First-principles data

r2SCAN+rVV10 run on amorphous Si3N4 substrate covered with NH2 at 4.3 per nm² and NH at 4.3 per nm², etch step (*N)2SiF2 + HF(g) + NH3(g) → (*N)SiF3 + *NH + NH3(g) (HF breaking the Si-N back bond, with NH3 as the proton's relay; once the site has reacted with 1 HF), site: Si, initial bonds: F 1.59 Å, F 1.60 Å, N 1.71 Å, N 1.73 Å, bond broken: 1.71 Å, cell area: 1.16 nm² (remark: not checked against measurements; a better way to the gas may need less; its edge-sharing tetrahedra may be unusually reactive; one patch of a glass that a learned potential made; one site of one small amorphous model; the surface is metastable, as it has a lower form) finished: energy required to desorb the volatile reaction product = 0.31 eV
HSE06-D3(BJ)//r2SCAN+rVV10 with a ωB97M-V cluster correction run on α-cristobalite SiO2 cut along the (101) plane and hydroxylated to 4.9 Q³ Si–OH groups per nm², etch step (*CH2)2(*O)SiF + HF(g) + NH3(g) → (*CH2)2SiF2 + *OH + NH3(g) (HF breaking the Si-O back bond, with NH3 as the proton's relay; CH2 in place of two of the site's O neighbours), 1.63 nm² surface cell (remark: not checked against measurements; a better way to the gas may need less) finished: energy required to desorb the volatile reaction product = 0.43 eV